Computed values

With LAK on r²SCAN geometries, we obtain for an O atom (bonded to 1 In and 2 Ga; 2.28 Å from the defect) at interstitial H (charge -1; as H on metal; nearest metals Ga at 1.7 Å, Ga at 1.8 Å, Ga at 2.5 Å, In at 2.8 Å and Ga at 3.2 Å) in a-InGaZnO4 (cooling rate 270 K/ps) (remark: such values missed their lab check; a learned potential made the glass; usually not the lowest form at this charge; includes a lasting rearrangement of the glass) an electric quadrupole coupling constant C_Q of the O-17 nucleus of 4.95 MHz.